First-principles data

Q: What does GW (G0W0@PBE) give for ScInO3 (P3m1, #156)?
A: The calculated band gap is 3.3 eV.